Computed values

DD-PBE0 on HSE06 geometries predicts that Ti-site Co in tetragonal SrTiO₃ (I4/mcm, #140) (charge +1, spin 1, about C1 symmetry, nucleus: Ti with 6 O at 1.84 to 2.11 Å, 3.96 Å from the atom with the most spin) (remark: hardly checked against measurements for such a metal; a lower, rearranged state exists; some of the distortion may be the host's own) has an isotropic hyperfine parameter a for ⁴⁷Ti of 0.11 MHz and an axial component of the ⁴⁷Ti hyperfine tensor, (A∥ − a_iso)/2 of 0.28 MHz.
HSE06 predicts that N on O's site next to N on O's site in anatase TiO2 (I41/amd) (charge +1, spin 1/2, about Cs symmetry, nucleus: Ti with 4 O at 1.88 to 1.93 Å and 2 N at 1.93 to 2.09 Å, 2.09 Å from the atom with the most spin) (remark: hardly checked against measurements for such a metal; this charge is never the stable one; much of the isotropic part may be the PAW potential's error; the orbital term is left out, and may be large) has an isotropic hyperfine parameter a for ⁴⁷Ti of 3.97 MHz.
HSE06 gives a defect pair of Hf-site Ti and Hf-site Zr in monoclinic HfO₂ (P2₁/c, #14) (charge +1, spin 1/2, about C1 symmetry, nucleus: Ti with 7 O at 1.88 to 2.24 Å, part of the defect, 2.06 Å from the atom with the most spin) (remark: transition-metal guests' couplings missed their lab check; much of the isotropic part may be the PAW potential's error; the orbital term is left out, and may be large) an isotropic hyperfine parameter a for ⁴⁷Ti of 3.29 MHz.
PBEsol on HSE06 geometries gives Y-site Ti in C-type Y₂O₃ (charge 0, spin 1/2, on the Y site with 6 O at a mean 2.28 Å, about S6 symmetry, nucleus: Ti with 6 O at 2.14 to 2.16 Å, part of the defect and with the most spin) (remark: transition-metal guests' couplings missed their lab check; much of the isotropic part may be the PAW potential's error; the orbital term is left out, and may be large) an isotropic hyperfine parameter a for ⁴⁷Ti of 20.3 MHz.
HSE06 predicts that a defect pair of Mg-site Ti and a Mg-site vacancy in rock-salt MgO (charge -1, spin 1/2, about Cs symmetry, nucleus: Ti with 6 O at 1.95 to 2.17 Å, part of the defect and with the most spin) (remark: transition-metal guests' couplings missed their lab check; much of the isotropic part may be the PAW potential's error; the orbital term is left out, and may be large) has an isotropic hyperfine parameter a for ⁴⁷Ti of 44.3 MHz.